1. tetragonal Ca3LaPd4 (P4/mmm, no. 123), lanthanum-site yttrium, 1 in every 4 substituted: r2SCAN unit-cell parameter a 3.553 Å, cell length c 14.08 Å, average nearest-neighbor distance at the 8-coordinate dopant site 3.007 Å, lattice volume change on a per-atom basis -0.770 %
2. orthorhombic LuFeO3 (Pnma): r2SCAN E_form -2.7 eV per atom
3. monoclinic Ga5PAs3Sb (Cm, no. 8): r2SCAN unit-cell parameter a 13.39 Å, b-axis lattice constant 4.042 Å, cell length c 9.900 Å
4. Zr6Al2P (P-62m), neutral Zr interstitial, 27-atom cell: HSE06 average DOS within approximately ±0.4 eV of the Fermi level 0.564 states/eV per atom
5. rhombohedral MgPb3S2Se2 (R-3m, no. 166): r2SCAN average electron effective mass 0.27 m_0
6. trigonal Pt5S4Se5Te (P3m1, no. 156), neutral platinum vacancy defect (site 4 of 5), relative to the pure elements, supercell of 45 atoms: HSE06+D3(BJ) (remark: doubtful: it includes the strain energy of another functional's geometry) defect formation energy 4.6 eV
7. tetragonal Ni3CuAl2 (110) surface (P4/mmm, no. 123), 4.1-Å-thick slab: HISS work function φ 4.8 eV
8. Ca5S4Se (C2/m), (110) surface, 7.6 Å film: HSE12s calculated bandgap energy 2.9 eV
9. monoclinic PbSnSSe (010) surface (Cm, no. 8), 8.5-Å-thick slab: PET-OMat-S (machine-learned potential) surface energy per unit area 0.2 J/m²
10. monoclinic Pd8As2P (100) surface (C2/m, no. 12), 13.5-Å-thick slab: r2SCAN average DOS within approximately ±0.2 eV of the Fermi level 0.434 states/eV per atom
11. triclinic Ba2SnTe3 (P-1, no. 2), tellurium-site phosphorus (5-fold site), 1 in every 18 substituted: PBEsol net spin magnetic moment per cell 1 μB, maximum local spin moment 0.144 μB
12. tetragonal AlSnS2 (100) surface (I4/mcm, no. 140), 3.9-Å-thick slab: HSE06 (remark: doubtful: it includes the strain energy of another functional's geometry) surface energy per unit area 0.2 J/m²
13. orthorhombic Sc5ZrRu6 (001) surface (Immm, no. 71), 20.2-Å-thick slab: BEEF-vdW calculated bandgap energy 0.0 eV
14. Sc2Fe2CSn2 (C2/m): PET-OMat-S (machine-learned potential) bulk modulus 91 GPa
15. monoclinic CsNaMgO2 (001) surface (C2/c, no. 15), 9.7-Å-thick slab: HSE06 surface energy per unit area 0.6 J/m²
16. trigonal Be3ZnCd2Se3Te3 (10-10) surface (P31m, no. 157), 18.3-Å-thick slab: TM CBM depth below vacuum 3.5 eV
17. orthorhombic Pt8In2P (Cmmm, no. 65), indium-site lead, 1 in every 6 substituted: PET-MAD-S 1.6 (machine-learned potential) substitution energy E_sub 1.4 eV
18. SrMg2Ag4, (100) slab, ~11 Å thick, indexed on the ordered crystal's axes: r2SCAN calculated bandgap energy 0.0 eV
19. rhombohedral InGa6P3As4 (R3m, no. 160), neutral gallium vacancy defect (site 3 of 6), relative to the pure elements, supercell of 42 atoms: HSE06 (remark: doubtful: it includes the strain energy of another functional's geometry) defect formation energy 4.3 eV
20. tetragonal CoNiCu (100) surface (P4/nmm, no. 129), 6.2-Å-thick slab: r2SCAN (remark: doubtful: it includes the strain energy of another functional's geometry) surface energy per unit area 2.3 J/m²
21. cubic Cs2InCrCl6 (Fm-3m, no. 225): PBEsol (remark: not the ground state) E_form -1.5 eV per atom
22. monoclinic V2MnBr6 (C2/m, no. 12), nanosheet, layer count 2: rVV10 (remark: not the ground state) CBM depth below vacuum 4.5 eV
23. Zn2Si2P3As (C2), S substituting for As, 1 in 4: PBEsol+U calculated max. energy gap near EF 1.115 eV, calculated electronic gap between occupied and empty levels 0.000 eV
24. La3Mn2N5 (Immm), (100) surface, 7.2 Å film: PBEsol (remark: not the ground state) average DOS within approximately ±0.2 eV of the Fermi level 0.390 states/eV per atom, spin polarisation near the Fermi level 14.28 %, maximum local spin moment 2.286 μB